Formula, Case, Functional, Remark, Encounter complex energy relative to the infinitely separated molecule and glass [eV]
amorphous SiBCN with 8 at.% H (Si28B24N54C8H10 model), "reaction Si-C + NH3 → Si-NH2 + H-C of one molecule with one Si-C bond, at one 1.77 Å bond picked for a low transition state and for a low product, with the attacked Si bonded to 2 N and 1 C, and the leaving C to 1 B and 2 Si at angles of 110° and 117° to the bond", r²SCAN+rVV10, not checked against measurements; the glass is a bond-switching model; this glass's gap and easiest reactions may be those of defects, -1.88
fluorinated silica glass (SiOF) at 7 at.% F (simulated as Si36F8O68), "reaction Si-O + HF → Si-F + H-O of one molecule with one Si-O bond, at one 1.63 Å bond picked for a low transition state, with the attacked Si bonded to 4 O, and the leaving O to 2 Si at an angle of 132° to the bond", r²SCAN+rVV10, not checked against measurements; the glass is a bond-switching model, -0.50
"Si28B6P4O75 glass (a borophosphosilicate with Si, B and P in the atomic proportions 14:3:2)", "reaction P=O + NH3 → P(NH2)-OH of one molecule with one P=O bond, at one 1.45 Å bond picked for a low transition state, with the attacked P bonded to O at 1.45, O at 1.56, O at 1.57 and O at 1.58 Å, and the double bond's O to P at 1.45 Å, the 2nd of 2 such", r²SCAN+rVV10, not checked against measurements; the glass is a bond-switching model, -0.46
OSG (SiCOH) with one methyl group per three Si atoms (modeled as Si30C10O55H30), "reaction Si-CH3 + H2 → Si-H + CH4 of one molecule with one Si-CH3 bond, at one 1.83 Å bond picked for a low transition state, with the attacked Si bonded to 3 O and 1 C, and the leaving C to 3 H and 1 Si at angles of 107°, 112° and 113° to the bond", PBE0-D3(BJ) on r²SCAN+rVV10 geometries, not checked against measurements; the glass is a bond-switching model, -0.11
a-SiCN:H with 39 at.% H (modeled as Si36N22C28H54), "reaction Si-CH3 + HF → Si-F + CH4 of one molecule with one Si-CH3 bond, at one 1.87 Å bond picked as typical, with the attacked Si bonded to 2 N and 2 C, and the leaving C to 3 H and 1 Si at angles of 107°, 111° and 115° to the bond", r²SCAN on r²SCAN+rVV10 geometries, not checked against measurements; the glass is a bond-switching model, 0.44
"a-SiC:H (42 at.% H, Si40C44H60)", "reaction Si-H + H2 → Si-H + H2 of one molecule with one Si-H bond, at one 1.48 Å bond picked as typical, with the attacked Si bonded to H at 1.48, C at 1.84, C at 1.88 and C at 1.95 Å, and the leaving H to 1 Si", r²SCAN on r²SCAN+rVV10 geometries, not checked against measurements; the glass is a bond-switching model, 0.18
amorphous phase of SiO2, "reaction Si-O + HF → Si-F + H-O of one molecule with one Si-O bond, at one 1.63 Å bond picked as typical, with the attacked Si bonded to 4 O, and the leaving O to 2 Si at an angle of 126° to the bond", PBE0-D3(BJ) on r²SCAN+rVV10 geometries, not checked against measurements; a learned potential made the glass, -0.34
phosphosilicate glass with one P to eight Si (modelled as Si32P4O74), "reaction Si-O + H2O → Si-OH + H-O of one molecule with one Si-O bond, at one 1.65 Å bond picked for a low product, with the attacked Si bonded to 4 O, and the leaving O to 1 P and 1 Si at an angle of 130° to the bond", r²SCAN on r²SCAN+rVV10 geometries, not checked against measurements; the glass is a bond-switching model, -0.26
amorphous phase of TiO2, "reaction Ti-O + H2 → Ti-H + H-O of one molecule with one Ti-O bond, at one 1.83 Å bond picked for a low transition state, with the attacked Ti bonded to 6 O, and the leaving O to 2 Ti at an angle of 146° to the bond", r²SCAN on r²SCAN+rVV10 geometries, not checked against measurements; a learned potential made the glass; the search is unsure in glasses with a metal, 0.44
OSG (SiCOH) with a Si-CH2-Si to Si-O-Si ratio of 1:3 (Si32C16O48H32 cell), "reaction Si-C + H2 → Si-H + H-C of one molecule with one Si-C bond, at one 1.87 Å bond picked for a low product, with the attacked Si bonded to 2 O and 2 C, and the leaving C to 2 H and 2 Si at angles of 107°, 111° and 116° to the bond", r²SCAN on r²SCAN+rVV10 geometries, not checked against measurements; the glass is a bond-switching model, -0.04
amorphous phase of Zn2SiO4, "reaction Zn-O + H2O → Zn-OH + H-O of one molecule with one Zn-O bond, at one 1.9 Å bond picked as typical, with the attacked Zn bonded to 4 O, and the leaving O to 1 Si and 2 Zn at angles of 113° and 119° to the bond", r²SCAN+rVV10, not checked against measurements; a learned potential made the glass; other bonds change too; the search is unsure in glasses with a metal; includes a lasting rearrangement of the glass, -0.14
borosilicate glass with four B to 15 Si (modelled as Si30B8O72), "reaction Si-O + HF → Si-F + H-O of one molecule with one Si-O bond, at one 1.63 Å bond picked for a low product, with the attacked Si bonded to 4 O, and the leaving O to 1 B and 1 Si at an angle of 137° to the bond", r²SCAN+rVV10, not checked against measurements; the glass is a bond-switching model, -0.31
amorphous phase of LaAlO3, "reaction La-O + NH3 → La-NH2 + H-O of one molecule with one La-O bond, at one 2.28 Å bond picked for a low transition state, with the attacked La bonded to 6 O, and the leaving O to 3 La at angles of 103° and 114° to the bond", r²SCAN+rVV10, not checked against measurements; a learned potential made the glass; other bonds change too; the search is unsure in glasses with a metal, -0.92
amorphous Al2SiO5, "reaction Si-O + NH3 → Si-NH2 + H-O of one molecule with one Si-O bond, at one 1.6 Å bond picked for a low product, with the attacked Si bonded to 4 O, and the leaving O to 1 Si and 1 Al at an angle of 156° to the bond", rev-vdW-DF2 on r²SCAN+rVV10 geometries, not checked against measurements; a learned potential made the glass; other bonds change too; the search is unsure in glasses with a metal, -1.22
a-SiO2 with OH:Si = 1:6 (Si36O75H6 cell), "reaction Si-OH + NH3 → Si-NH2 + H2O of one molecule with one Si-OH bond, at one 1.61 Å bond picked for a low transition state, with the attacked Si bonded to 4 O, and the leaving O to 1 H and 1 Si at an angle of 125° to the bond", r²SCAN+rVV10, not checked against measurements; the glass is a bond-switching model; other bonds change too, -0.32
organosilicate glass (SiCOH) with CH3/Si = 2/3 (Si27C18O45H54 model), "reaction Si-O + HBr → Si-Br + H-O of one molecule with one Si-O bond, at one 1.64 Å bond picked for a low product, with the attacked Si bonded to 3 O and 1 C, and the leaving O to 2 Si at an angle of 134° to the bond", rev-vdW-DF2 on r²SCAN+rVV10 geometries, not checked against measurements; the glass is a bond-switching model, -0.07
"hydrogenated silicon nitride glass (SiN:H, H atomic fraction 20%) represented by Si44N62H26", "reaction Si-N + H2S → Si-SH + H-N of one molecule with one Si-N bond, at one 1.79 Å bond picked for a low transition state, with the attacked Si bonded to 1 H and 3 N, and the leaving N to 1 H and 2 Si at angles of 119° and 126° to the bond", PBE0-D3(BJ) on r²SCAN+rVV10 geometries, not checked against measurements; the glass is a bond-switching model; includes a lasting rearrangement of the glass, -0.17
amorphous phase of La2Si2O7, "reaction La-O + H2O → La-OH + H-O of one molecule with one La-O bond, at one 2.43 Å bond picked as typical, with the attacked La bonded to 8 O, and the leaving O to 1 Si and 2 La at angles of 108° and 157° to the bond", PBE0-D3(BJ) on r²SCAN+rVV10 geometries, not checked against measurements; a learned potential made the glass; other bonds change too; the search is unsure in glasses with a metal, -0.12
hydrogenated a-Si containing 10 atomic percent hydrogen (represented by H12Si108), "reaction Si-Si + H2 → Si-H + H-Si of one molecule with one Si-Si bond, at one 2.37 Å bond picked for a low transition state, with the attacked Si bonded to 4 Si, and the leaving Si to 4 Si at angles of 84°, 121° and 131° to the bond", r²SCAN on r²SCAN+rVV10 geometries, not checked against measurements; a learned potential made the glass; some cells of the glass have a lower form, 0.31
non-crystalline SiOₓ of composition x = 1.5 (Si44O66 cell), "reaction Si-Si + NH3 → Si-NH2 + H-Si of one molecule with one Si-Si bond, at one 2.29 Å bond picked as typical, with the attacked Si bonded to 2 O and 2 Si, and the leaving Si to 1 O and 3 Si at angles of 101°, 104° and 110° to the bond", PBE0-D3(BJ) on r²SCAN+rVV10 geometries, not checked against measurements; the glass is a bond-switching model, -0.60
amorphous phase of HfAl2O5, "reaction Al-O + H2O → Al-OH + H-O of one molecule with one Al-O bond, at one 1.73 Å bond picked for a low transition state and for a low product, with the attacked Al bonded to 4 O, and the leaving O to 3 Al at angles of 116° and 125° to the bond", rev-vdW-DF2 on r²SCAN+rVV10 geometries, not checked against measurements; a learned potential made the glass; the search is unsure in glasses with a metal, 0.27
amorphous phase of Si2N2O, "reaction Si-O + H2 → Si-H + H-O of one molecule with one Si-O bond, at one 1.63 Å bond picked for a low transition state, with the attacked Si bonded to 3 O and 1 N, and the leaving O to 2 Si at an angle of 120° to the bond", r²SCAN on r²SCAN+rVV10 geometries, not checked against measurements; a learned potential made the glass, 0.01